DFT results

ZnCu2Si2 in C2/m was studied in r2SCAN-L, where its theoretical band gap equals 0.00 eV. PtVTiS6 in Cm (-1% (010) biaxial strain) was studied in BEEF-vdW, where its volume equals 20.4 Å³ per atom. Within DFT (r2SCAN), Ru4Ag3 in R-3m (+1% (0001) biaxial strain) is found to have a lattice constant a of 2.773 Å, a lattice constant c of 48.50 Å, a density of 11.23 g/cm³, a mean distance to the nearest neighbour of 2.639 Å, a shortest distance from Ru to its first shell of neighbours of 2.539 Å and a longest distance from Ru to its first shell of neighbours of 2.919 Å. Within PET-OMat-S (machine-learned potential), Al3S4 in C2/m is found to have a shear modulus (Hill average) of 44.75 GPa, a Young's modulus (Hill average) of 108.5 GPa, a Poisson's ratio (Hill average) of 0.212, a longitudinal speed of sound in a polycrystal of 6.632 km/s, a transverse speed of sound in a polycrystal of 4.008 km/s and an elastic Debye temperature of 505.1 K. InAlCl6 in C2/c was studied in rev-vdW-DF2, where its volume equals 24.4 Å³ per atom. Li2CoMn in P4/mmm was studied in PBEsol+SOC, where its magnetic moment equals 0.98 μB per atom. Ag3ScAs2O8 in C2/m (+1.6% (100) biaxial strain) was studied in DFT (r2SCAN), where its electron effective mass equals 0.39 electron masses. Ni5Fe3 in Cmmm was studied in TM, where its density of states within about 0.2 eV of the Fermi level equals 0.694 states/eV per atom, its spin polarisation near the Fermi level equals -58.17 % and its largest spin moment on one atom equals 2.787 μB. Within DFT (r2SCAN), Mg7Se5Te2 in R3m (uniaxial strain ∥ [11-20]: +1%) is found to have a mean transverse strain of -0.332 %. Within DFT (r2SCAN), CuKRb2Cs2Sb2 in R-3m (+1% (10-10) biaxial strain) (remark: doubtful) is found to have a hole mass (harmonic mean over directions) of 1.719 m_e. TaNbMo14 in Cmmm was studied in DFT-PBEsol, where its density of states within about 0.4 eV of the Fermi level equals 0.577 states/eV per atom. C8H18As2O4 in C2/m (2 GPa) was studied in r2SCAN+D4, where its volume equals 9.2 Å³ per atom.